Crystal  Space group  Functional  Remark  Result
Co₃NiCu₃  #107  PET-OMat-S (machine-learned potential)  -  single-crystal elastic constant C44 105.8 GPa; Poisson's ratio (Hill) 0.314; polycrystalline longitudinal sound velocity 5.408 km/s; transverse sound velocity vt of the polycrystalline aggregate 2.818 km/s; elastic Debye temperature θD 418.9 K
Ti₃W₂Zn  #123  PET-OMat-S (machine-learned potential)  -  single-crystal elastic constant C44 36.84 GPa; Poisson's ratio (Hill) 0.388; polycrystalline longitudinal sound velocity 4.301 km/s; transverse sound velocity vt of the polycrystalline aggregate 1.839 km/s; elastic Debye temperature θD 245.3 K
Ba₂AgSbO₆  #87  DFT (PBEsol)  -  single-crystal elastic constant C44 21.51 GPa; Poisson's ratio (Hill) 0.344; polycrystalline longitudinal sound velocity 4.842 km/s; transverse sound velocity vt of the polycrystalline aggregate 2.360 km/s; elastic Debye temperature θD 324.5 K
hafnium germanate (HfGeO₄)  #141  MACE-MPA-0+D3(BJ) (machine-learned potential)  -  single-crystal elastic constant C44 77.39 GPa; Poisson's ratio (Hill) 0.332; polycrystalline longitudinal sound velocity 6.506 km/s; transverse sound velocity vt of the polycrystalline aggregate 3.265 km/s; elastic Debye temperature θD 480.4 K
CaLa₂Te₃  #164  PET-OMAD-S (machine-learned potential)  -  single-crystal elastic constant C44 40.74 GPa; Poisson's ratio (Hill) 0.347; polycrystalline longitudinal sound velocity 3.409 km/s; transverse sound velocity vt of the polycrystalline aggregate 1.649 km/s; elastic Debye temperature θD 173.3 K
Pt₃Ni₄  #160  PET-OMat-S (machine-learned potential)  -  single-crystal elastic constant C44 66.49 GPa; Poisson's ratio (Hill) 0.328; polycrystalline longitudinal sound velocity 4.705 km/s; transverse sound velocity vt of the polycrystalline aggregate 2.382 km/s; elastic Debye temperature θD 336.6 K
Rb₂PdH₂  #139  DFT (PBEsol)  -  single-crystal elastic constant C44 4.85 GPa; Poisson's ratio (Hill) 0.283; polycrystalline longitudinal sound velocity 2.606 km/s; transverse sound velocity vt of the polycrystalline aggregate 1.433 km/s; elastic Debye temperature θD 167.7 K
Ta₂WCo₁₂  #87  EAM (force field)  -  single-crystal elastic constant C44 115.9 GPa; highest phonon frequency at q = 0 for the cell used in the calculation 280.4 cm-1; Poisson's ratio (Hill) 0.387; polycrystalline longitudinal sound velocity 4.833 km/s; transverse sound velocity vt of the polycrystalline aggregate 2.076 km/s; elastic Debye temperature θD 304.0 K
HfPd₄Al₃  #166  PET-OMAD-S (machine-learned potential)  -  single-crystal elastic constant C44 43.96 GPa; Poisson's ratio (Hill) 0.369; polycrystalline longitudinal sound velocity 4.782 km/s; transverse sound velocity vt of the polycrystalline aggregate 2.177 km/s; elastic Debye temperature θD 295.6 K
CdGaBiTe  Cm  SevenNet-l3i5 (machine-learned potential)  -  single-crystal elastic constant C44 10.82 GPa; Poisson's ratio (Hill) 0.347; polycrystalline longitudinal sound velocity 2.876 km/s; transverse sound velocity vt of the polycrystalline aggregate 1.392 km/s; elastic Debye temperature θD 142.4 K
Co₄Ga₃Ge  #123  r2SCAN meta-GGA  doubtful  single-crystal elastic constant C44 75.69 GPa; Poisson's ratio (Hill) 0.331; polycrystalline longitudinal sound velocity 5.460 km/s; transverse sound velocity vt of the polycrystalline aggregate 2.743 km/s; elastic Debye temperature θD 403.4 K
ZrTiNb₂N₄  #156  PET-OMat-S (machine-learned potential)  -  single-crystal elastic constant C44 101.6 GPa; Poisson's ratio (Hill) 0.289; polycrystalline longitudinal sound velocity 7.941 km/s; transverse sound velocity vt of the polycrystalline aggregate 4.324 km/s; elastic Debye temperature θD 648.0 K
Mg₅S₄Se  #139  PET-OMat-S (machine-learned potential)  -  single-crystal elastic constant C44 50.58 GPa; Poisson's ratio (Hill) 0.222; polycrystalline longitudinal sound velocity 6.807 km/s; transverse sound velocity vt of the polycrystalline aggregate 4.070 km/s; elastic Debye temperature θD 507.2 K
K₃Ag₃Sb₂  #166  HSE06 hybrid DFT  -  single-crystal elastic constant C44 10.92 GPa; Poisson's ratio (Hill) 0.296; polycrystalline longitudinal sound velocity 2.683 km/s; transverse sound velocity vt of the polycrystalline aggregate 1.445 km/s; elastic Debye temperature θD 151.2 K
Ti₂FeCoSb₂  #122  PET-OMat-S (machine-learned potential)  -  single-crystal elastic constant C44 43.32 GPa; Poisson's ratio (Hill) 0.309; polycrystalline longitudinal sound velocity 5.210 km/s; transverse sound velocity vt of the polycrystalline aggregate 2.738 km/s; elastic Debye temperature θD 352.7 K
HfV₃In₂C₂  #156  PET-MAD-S 1.6 (machine-learned potential)  -  single-crystal elastic constant C44 90.59 GPa; Poisson's ratio (Hill) 0.228; polycrystalline longitudinal sound velocity 5.407 km/s; transverse sound velocity vt of the polycrystalline aggregate 3.212 km/s; elastic Debye temperature θD 435.4 K
Hf6Zn7  R-3m  SevenNet-0 (machine-learned potential)  -  single-crystal elastic constant C44 24.01 GPa; Poisson's ratio (Hill) 0.379; polycrystalline longitudinal sound velocity 3.437 km/s; transverse sound velocity vt of the polycrystalline aggregate 1.519 km/s; elastic Debye temperature θD 196.9 K
Co₃PtPd  #160  SevenNet-0 (machine-learned potential)  -  single-crystal elastic constant C44 50.67 GPa; Poisson's ratio (Hill) 0.338; polycrystalline longitudinal sound velocity 4.555 km/s; transverse sound velocity vt of the polycrystalline aggregate 2.255 km/s; elastic Debye temperature θD 319.7 K
Sc₂Hf₃N₄  #164  PET-OMAD-S (machine-learned potential)  -  single-crystal elastic constant C44 110.4 GPa; Poisson's ratio (Hill) 0.239; polycrystalline longitudinal sound velocity 5.975 km/s; transverse sound velocity vt of the polycrystalline aggregate 3.501 km/s; elastic Debye temperature θD 497.9 K
Cs2BaCdAs2  P-4m2  DFT (PBEsol)  -  single-crystal elastic constant C44 5.79 GPa; Poisson's ratio (Hill) 0.316; polycrystalline longitudinal sound velocity 2.571 km/s; transverse sound velocity vt of the polycrystalline aggregate 1.333 km/s; elastic Debye temperature θD 133.9 K
Cd2SnSe4  I-4  PET-OMAD-S (machine-learned potential)  -  single-crystal elastic constant C44 19.13 GPa; Poisson's ratio (Hill) 0.286; polycrystalline longitudinal sound velocity 2.983 km/s; transverse sound velocity vt of the polycrystalline aggregate 1.633 km/s; elastic Debye temperature θD 179.2 K
BaCaAu₂As₂  #164  DFT (PBEsol)  -  single-crystal elastic constant C44 29.48 GPa; Poisson's ratio (Hill) 0.265; polycrystalline longitudinal sound velocity 3.678 km/s; transverse sound velocity vt of the polycrystalline aggregate 2.081 km/s; elastic Debye temperature θD 239.1 K
LaH₂Cl  #166  PET-OMat-S+D3(BJ) (machine-learned potential)  -  single-crystal elastic constant C44 11.27 GPa; Poisson's ratio (Hill) 0.231
CoAl₃  #164  EAM (force field)  -  single-crystal elastic constant C44 67.77 GPa; Poisson's ratio (Hill) 0.287; polycrystalline longitudinal sound velocity 6.382 km/s; transverse sound velocity vt of the polycrystalline aggregate 3.485 km/s; elastic Debye temperature θD 479.0 K
Ir₄Rh₃  #139  MACE-MPA-0 (machine-learned potential)  -  single-crystal elastic constant C44 224.7 GPa; Poisson's ratio (Hill) 0.278; polycrystalline longitudinal sound velocity 5.923 km/s; transverse sound velocity vt of the polycrystalline aggregate 3.286 km/s; elastic Debye temperature θD 449.3 K
ZrMn2B2  I4/mmm  SevenNet-0 (machine-learned potential)  -  single-crystal elastic constant C44 102.6 GPa; Poisson's ratio (Hill) 0.365
Hg₂Zn₃Se₂Te₃  #160  PET-OMAD-S (machine-learned potential)  -  single-crystal elastic constant C44 16.07 GPa; Poisson's ratio (Hill) 0.331; polycrystalline longitudinal sound velocity 3.321 km/s; transverse sound velocity vt of the polycrystalline aggregate 1.670 km/s; elastic Debye temperature θD 183.1 K
Cd₂ZnS₂Te  #156  DFT (PBEsol)  -  single-crystal elastic constant C44 15.88 GPa; Poisson's ratio (Hill) 0.353; polycrystalline longitudinal sound velocity 3.871 km/s; transverse sound velocity vt of the polycrystalline aggregate 1.846 km/s; elastic Debye temperature θD 209.5 K
Ca₃Zn₂Ga  #123  PET-OMat-S (machine-learned potential)  -  single-crystal elastic constant C44 30.86 GPa; Poisson's ratio (Hill) 0.217; polycrystalline longitudinal sound velocity 4.256 km/s; transverse sound velocity vt of the polycrystalline aggregate 2.559 km/s; elastic Debye temperature θD 288.2 K
MgBeSn₂As₄  #82  DFT (PBEsol)  -  single-crystal elastic constant C44 38.25 GPa; Poisson's ratio (Hill) 0.286; polycrystalline longitudinal sound velocity 4.512 km/s; transverse sound velocity vt of the polycrystalline aggregate 2.469 km/s; elastic Debye temperature θD 281.9 K; hole effective mass mh* harmonically averaged over directions 0.111 m_e
BaPdO₃  #186  DFT (PBEsol)  -  single-crystal elastic constant C44 11.82 GPa; Poisson's ratio (Hill) 0.324
Fe₈Al₃  #166  EAM (force field)  -  single-crystal elastic constant C44 63.32 GPa; Poisson's ratio (Hill) 0.287; polycrystalline longitudinal sound velocity 6.149 km/s; transverse sound velocity vt of the polycrystalline aggregate 3.361 km/s; elastic Debye temperature θD 479.6 K